First-principles data

compound, space group, functional, remark, result
Mg4Pd5Pt4, I4/m, r2SCAN, -, field gradient Vzz (Mg) -0.53 ×10²¹ V/m²; field gradient's asymmetry (Mg) 0.64; quadrupole coupling size (Mg) 2.54 MHz; highest NQR line (Mg) 0.713 MHz
Nb6AlSn, Pm-3, r2SCAN, -, magnetisation 0.11 T; spin polarisation at Fermi level 6 %
Cu2ZrTe2Se, C2/m, r2SCAN, -, bulk modulus 46 GPa
La2RhPd, C2/m, r2SCAN, -, states at the Fermi level per eV per atom of its element (La 5d) 0.75; states at the Fermi level per eV per atom of its element (La 4f) 0.071; states at the Fermi level per eV per atom of its element (Rh 4d) 0.16; states at the Fermi level per eV per atom of its element (Pd 4d) 0.085
ZnCrSnSe4, Imma, r2SCAN, -, energy of formation -0.6 eV per atom
LaBi2RuO8, Cmmm, r2SCAN, -, absorption of a small sphere in water (400 to 700 nm) 14 μm²/μm³; absorption of a small sphere in water (700 to 1350 nm) 15 μm²/μm³
Ag2Te2Se, P-1, r²SCAN+rVV10, -, "electrons per atom (filled shells, Se 4p) 4.3; band centre from the Fermi level (filled shells, Se 4p) -3.60 eV"
Ti3BTe, P2_1/m, r2SCAN, -, volume 15 Å³ per atom
Sc4Rh2ZnGa, R-3m, r2SCAN, -, energy of formation -0.8 eV per atom
Y2Pd4ZnGe3, P-4m2, r2SCAN, -, colour CIELAB (L*) 78; colour CIELAB (a*) -1; colour CIELAB (b*) 13; colour CIELAB (C*) 13
Na3Gd(CO3)3, Ama2, r2SCAN, -, net moment 0.4 μB per atom
Pt7AlSn2, I4/mmm, r2SCAN, "metallic, and in good metals electrons carry most of the heat", bulk over shear modulus 3.33; longitudinal sound speed 4.13 km/s; transverse sound speed 1.91 km/s; mean sound speed 2.15 km/s; Debye temperature 247 K; minimum lattice thermal conductivity 0.66 W/(m K)